Simulation summary

When diffusion of nickel in bulk rhodium is calculated with RPBE (remark: the same calculation in r2SCAN missed its lab check), the activation energy for diffusion (including any defect formation energy) is 3.19 eV.

We ran rev-vdW-DF2//r2SCAN+rVV10 on the reaction O-H* + SnCl2 → O-SnCl* + HCl (first ligand exchange) on hydroxylated rutile SnO2(110) with 4.7 terminal OH and 4.7 μ-OH per nm² (slab model with a 1.29 nm² lateral cell) (remark: r2SCAN+rVV10 missed its lab check on barriers; a lower path may exist; other bonds change too; sensitive to the slab's thickness) and found that its activation barrier relative to the adsorbed state is 0.95 eV and its overall activation energy, largest rise from any state to a later one, with desorption included is 1.29 eV.

When InGaZnO4 (space group R3m) doped with 1.4×10²¹ cm⁻³ Pb on 11.1% of the In sites (Ga/Zn layer-ordered crystal, periodic neutral dopants, pristine r2SCAN cell, no SOC) is calculated with r2SCAN meta-GGA (remark: not checked against measurements; its carriers are neither clearly free nor bound), the VBM shift upon doping, with host-core alignment is 0.006 eV, the valence-band-edge spectral weight after doping is 99 %, the Pb character of the VBM is 0.0 % and the VBM exchange splitting ΔEex (minority − majority) is 0.007 eV.

When a Ga atom (neighbours O at 1.84, 1.89 and 1.90 Å; H at 1.55 Å; nearest metal Ga at 2.90 Å; 1.55 Å from the defect) at an O vacancy holding one H (charge +1; as H on metal; the missing O was bonded to 3 Ga; nearest metals Ga at 1.9 Å, Ga at 2.4 Å, Ga at 2.8 Å, Zn at 2.9 Å and Zn at 3.4 Å) in amorphous GaZnO_x (Ga/Zn = 1/1) is calculated with r2SCAN meta-GGA (remark: not checked against measurements; a learned potential made the glass; without the cell's charged background, about 0.2 eV higher per unit of positive charge; with the core hole its sign may differ), the initial-state ΔBE(Ga 1s) vs. the Ga mean in the defect-free film is -0.05 eV and the Ga 1s BE shift (initial state only, same atom, defective minus pristine) is -0.28 eV.